{"compound": "BiNiV", "space_group": "P6₃/mmc", "method": "PBEsol", "remark": "not the ground state", "volume [Å³ per atom]": 15.8}
{"compound": "Sc4N2Te3", "space_group": "Pnma", "system": "+3% uniaxial strain along [100], other dimensions held", "method": "r²SCANh", "calculated band gap [eV]": 1.77}